compound; space group; system; theory; remark; result
monoclinic ZrO2; -; substitutional Ir on the Zr site (Ir(Zr)), net charge +3, spin quantum number 2, approx. C1 local symmetry; PBEsol on HSE06 geometries; not a gapped ground state in this method; "sum of Ir atomic spin populations 1.43 electrons; sum of O atomic spin populations 2.54 electrons; sum of Zr atomic spin populations 0.03 electrons"
4H-SiC; No. 186; C–O complex (C(i)–O(i)), total magnetic moment 0 μB for q = +2 and 1 μB for q = +1; HSE06; such values missed their lab check; "Franck–Condon energy EFC in final charge state +2, from the ground-state geometry of initial charge state +1 0.43 eV; Huang-Rhys parameter for charge state +2, from the relaxed geometry of charge state +1 5.4; effective phonon energy ħΩ in charge state +2, along the +2/+1 configuration coordinate 74 meV; Franck–Condon energy EFC in final charge state +1, from the ground-state geometry of initial charge state +2 0.43 eV; Huang-Rhys parameter for charge state +1, from the relaxed geometry of charge state +2 5.4; effective phonon energy ħΩ in charge state +1, along the +2/+1 configuration coordinate 73 meV"
interstitial O close to the interfaces between SiO2 and both polar basal faces of 4H-SiC (model 3); -; 5.6 Å deep on the 4H-SiC side of interface 1, Si-face 4H-SiC(0001)/SiO2, 1 C + 2 Si bonds at q = +2, 4 Si bonds at q = -2; HSE06; "one site in one model; its depth differs with its charge; this method missed its lab check"; disproportionation energy U_eff for 2 D^q → D^(q+1) + D^(q−1), q = +1 0.53 eV
chlorinated rutile TiO2(110), with 2.6 terminal Cl and 2.6 bridging Cl per nm²; -; "surface Ti atom (bonded to 5 O, and to Br of the adsorbate; 2.4 Å below the adsorbate-free surface's top heavy atom) beside reacted HBr (split into Br (on Ti) and H (on O)), adsorbed at a surface density of 0.87 × 10¹⁴ per cm²"; r2SCAN ΔSCF on r2SCAN+rVV10 geometries; "its lab check passed, but had no case like this; its calibration, in a metal, may not carry over; other products may be lower; less sure, as electrons probably drifted into a level that the hole pulls down; less sure for a transition metal in a compound"; Ti 2p3/2 BE (vs. E_vac of the adsorbate-free surface, one-point calibration to experiment) 464.21 eV
amorphous In-Ga-Zn oxide (In:Ga:Zn = 3:1:2); -; "In atom (with a share of the trapped electrons; neighbours O at 2.15, 2.16, 2.22 and 2.22 Å; nearest metal In at 2.73 Å; 2.15 Å from the defect) at an O vacancy holding one H (charge -1; as H on metal; the missing O was bonded to 3 In and 1 Ga; nearest metals In at 2.0 Å, Ga at 2.1 Å, In at 2.2 Å, In at 2.2 Å and Zn at 3.3 Å)"; HSE06 on r2SCAN geometries; "such values missed their lab check, which had only other elements; a learned potential made the glass; it may ionize in a larger cell; metals trap two of the electrons, and in HSE06 such forms are almost never as stable as charge +1"; "C_Q (e²qQ/h) of ¹¹⁵In -269 MHz; η (EFG) 0.56"
wurtzite ZnO; P63mc; N on O's site next to interstitial Li, charge +1, spin 1/2, about Cs symmetry, nucleus: Zn with 3 O at 1.91 to 2.08 Å, 1 N at 1.96 Å and 1 Li at 2.38 Å, 1.96 Å from the atom with the most spin, mean of 2 alike; HSE06; the isotropic part lacks core polarization; "smallest-magnitude principal value of the ⁶⁷Zn hyperfine tensor -20.3 MHz; intermediate-magnitude principal value of the ⁶⁷Zn hyperfine tensor -21.0 MHz; ⁶⁷Zn HFC tensor eigenvalue of greatest magnitude -25.7 MHz"
amorphous Ga-Zn-O with Ga:Zn = 1:2; -; "Zn atom (neighbours O at 1.89, 1.95, 1.95 and 2.02 Å; nearest metal Zn at 2.75 Å), pristine structure from quench run 7"; r2SCAN ΔSCF; "not checked against measurements; a learned potential made the glass"; XPS chemical shift ΔEb of the Zn 2p level relative to its mean in the defect-free film 0.18 eV
CH2OH on Me-amd-precovered Rh(111) (2.5 Me-amd/nm²); -; 1.57 nm² cell, Me-amd: N,N'-dimethylacetamidinate; r2SCAN+rVV10//rev-vdW-DF2; "the same calculation in rev-vdW-DF2 missed its lab check on clean surfaces; the slab's lower magnetic state isn't used"; energy of formation from CH4(g), H2O(g) and H2(g) 0.87 eV
amorphous In-Zn-O with In:Zn = 2:1; -; "O atom (bonded to 3 In; 3.09 Å from the defect) at an O vacancy holding one H (charge -1; as H on metal; the missing O was bonded to 3 In; nearest metals In at 1.8 Å, In at 2.0 Å, In at 3.0 Å, In at 3.5 Å and Zn at 3.5 Å)"; r2SCAN; "such values missed their lab check; a learned potential made the glass; it may ionize in a larger cell; metals trap two of the electrons, and in HSE06 such forms are almost never as stable as charge +1; includes a lasting rearrangement of the glass"; "¹⁷O quadrupole coupling C_Q (eQV_zz/h) 5.54 MHz; η (EFG) 0.17"
adsorbed Re6 cluster on an α-cristobalite SiO2(101) slab with areal densities of 2.4 nm⁻² for OSi(CH3)3 and 2.4 nm⁻² for OH; -; lowest-energy geometry found, no chemical reaction with the support; HSE06+D3(BJ)//r2SCAN+rVV10; "the same calculation in r2SCAN+rVV10 missed its lab check; may include a change of the surface itself; an atom lies within the surface; rests on an intact structure that is metastable against reacting with the surface"; "average binding energy per atom of the supported cluster, free-atom reference (positive = bound) 3.90 eV; energy required to break up into separate 4- and 2-atom clusters on the surface 7.14 eV"
near-interface O vacancy in Al2SiO5/GaN(0001); -; 1.1 Å into the amorphous Al2SiO5 from interface 2, the N face, (000-1), of GaN against Al2SiO5, at a site bonded to 2 Al + 1 Si, Fermi level at the VBM of GaN, against O2 molecules; HSE06; "one site in one model; not checked against measurements"; "formation energy (q = +1) 3.66 eV; formation energy (q = 0) 5.49 eV"
Os; No. 194; F(i) diffusion; RPBE on rescaled r2SCAN geometries; "not checked against measurements; reaching this path from the most stable site may cost more"; "Em (3D diffusion, without ZPE) 1.22 eV; migration energy Em for three-dimensional diffusion including r2SCAN ZPE 1.19 eV"
amorphous Ga2O3; -; "O atom (bonded to 3 Ga; 2.45 Å from the defect) (the lower in coupling of 2 such) at interstitial H (charge -1; as a hydroxyl; nearest metals Ga at 2.5 Å, Ga at 2.6 Å, Ga at 3.1 Å, Ga at 3.1 Å and Ga at 3.2 Å)"; r2SCAN; "such values missed their lab check; a learned potential made the glass; metals trap two of the electrons; includes a lasting rearrangement of the glass"; "¹⁷O quadrupole coupling C_Q (eQV_zz/h) 6.15 MHz; η (EFG) 0.13"
transition state of the gas-phase protolysis Rh(EtCp)(cod) + N2H4 → Rh(NH2NH)(cod) + EtCpH; -; "singlet path; EtCpH: 1-ethylcyclopentadiene, cod: 1,5-cyclooctadiene"; ωB97X-D3(BJ); -; "r(Rh–C) for the bond being broken 2.39 Å; Mayer bond order of the breaking Rh–C bond 0.68; r(H–N) for the bond being broken 1.55 Å; Mayer bond order of the breaking H–N bond 0.21; forming Rh–N bond length 2.02 Å; Rh–N Mayer bond order (forming bond) 0.72"
amorphous Ga-Zn-O with Ga:Zn = 1:1; -; "O atom (bonded to 2 Ga and 2 Zn; 3.16 Å from the defect) at interstitial H (charge -1; as a hydroxyl; nearest metals Ga at 2.5 Å, Zn at 2.6 Å, Zn at 2.7 Å, Ga at 2.7 Å and Ga at 3.6 Å)"; r2SCAN; "such values missed their lab check; a learned potential made the glass; metals trap two of the electrons; includes a lasting rearrangement of the glass; the sign means little, as η is near 1"; "¹⁷O quadrupole coupling C_Q (eQV_zz/h) -1.87 MHz; η (EFG) 0.95"
the aqueous cleavage of the Si-C bond of SiF3-CH3 (a cluster model of a low-k organosilicate) by F⁻; -; no further explicit waters, etchant at 1 mol/L, associative path; ωB97M-V/SMD//B3LYP-D4; "this method missed its lab check; rough, as its top isn't a saddle; B3LYP-D4 and ωB97M-V disagree, so the saddle may be misplaced; with so few waters the barrier may be far off"; "continuum solvation correction ΔΔG_solv to the free-energy barrier at 25 °C -22.6 kJ mol⁻¹; −TΔS contribution to ΔG‡ at 25 °C -10.1 kJ mol⁻¹"